First-principles data

crystal	symmetry	case	theory	remark	result	experiment
stishovite (silicon dioxide)	P4_2/mnm	(100)-oriented surface, 4.2 Å thin film	revTPSS	doubtful: it includes the strain energy of another functional's geometry	surface energy 1.23 J/m2	SiO2 (phase not stated): mean surface energy 0.307 J/m² (silica)
Rh7In	Fm-3m	-	DFT-HSE06	-	electronic density of states near the Fermi level (within about 0.4 eV) 0.703 states/eV per atom	-